DFT results

HSE06 on r2SCAN geometries gives a Ga atom (bonded to 4 O; 3.61 Å from the defect) at an O vacancy (charge +2; the missing O was bonded to 2 In, 1 Ga and 1 Zn; nearest metals In at 2.1 Å, Ga at 2.2 Å, Zn at 2.5 Å, Zn at 3.6 Å and In at 3.6 Å) in amorphous In-Ga-Zn oxide (In:Ga:Zn = 1:3:2) (remark: such values missed their lab check; a learned potential made the glass) a quadrupole coupling C_Q of ⁷¹Ga of 9.9 MHz.